First-principles data

monoclinic Ba₅Ni₄CO₁₃ in Pm / PBE+U / highest spin magnetic moment among all atomic sites 1.580 Bohr magnetons
monoclinic WMoS₂Se₂ in Cm, under biaxial strain of +0.75% in the (100) plane / r2SCAN+D3(BJ) / longest S bond length in the first coordination shell 2.421 Å / ε_zz (z normal to the (100) plane) -0.430 %
CaW6O18 in P6/mmm / PET-MAD-S 1.6 (machine-learned potential) / frequency of the lowest Γ-point optical mode (negative values denote imaginary frequencies) -160.6 cm^-1
Zr₂CSn MAX phase, under biaxial strain of +0.75% in the (0001) plane / DFT-PBEsol / density of electronic states g(E) within roughly 0.2 eV on either side of the Fermi level 0.390 states/eV per atom / strain-induced change in total energy 1.334 meV/atom / mean biaxial stress (tension positive) 1.798 GPa
trigonal sodium germanide (NaGe₂) in P3̄m1, keeping the SrGe₂ lattice / PET-OMAD-S (machine-learned potential) (remark: without LO-TO splitting) / maximum zone-center phonon frequency (no LO-TO splitting) 229 cm^-1
tetragonal In₃P₂Sb in I4̄m2, at 4.5 GPa / DFT-PBEsol / volumetric change -6.600 %
orthorhombic titania in Pnma, under biaxial strain of +2% in the (010) plane / GFN1-xTB (tight binding) (remark: doubtful: it relaxed to a cell whose proportions differ from the given one's by over 8%) / strain-induced change in total energy 5.081 meV/atom / mean biaxial stress (tension positive) 2.752 GPa
cubic strontium titanium tin oxide (Sr₂TiSnO₆) in Fm3̄m / rVV10 (remark: doubtful) / hole effective mass m_h* harmonically averaged over directions 1.105 m_e
AgMg in Pm-3m / MACE-MPA-0 (machine-learned potential) (remark: without LO-TO splitting) / maximum zone-center phonon frequency (no LO-TO splitting) 186 cm^-1
trigonal iridium nickel silicide (IrNi₃Si₂) in P3̄m1 / SevenNet-0 (machine-learned potential) / V/N 11.7 Å^3/atom
rhombohedral Tl₆TeO₆ in R3̄, +1.5% [11̄00] uniaxial strain / HSE06@PBE / calculated VBM–CBM gap 2.32 eV
In6CrO12 in R-3 / DFT-PBEsol / density 6.827 g cm⁻³ / mean nearest-neighbour distance 1.980 Å / lattice parameter along the a axis 9.385 Å / cell parameter along the c axis 8.924 Å / mean distance between the chromium site and the 6 closest atoms 1.843 Å